Simulation summary

Formula	Symmetry	Functional	Result
orthorhombic Ca₃Ni₃Ge	Cmcm	r²SCAN	V_zz at the Ge nucleus 7.64 ×10²¹ V/m²; Ge quadrupolar asymmetry parameter η_Q 0.52; abs(C_Q) for Ge 36.2 MHz; highest zero-field quadrupole resonance frequency of the Ge nuclei 5.90 MHz
tetragonal CaRu₂GeP	I4mm	r²SCAN	shortest Ru–P distance 2.31 Å; shortest Ru–Ge distance 2.44 Å; shortest Ca–Ru distance 3.17 Å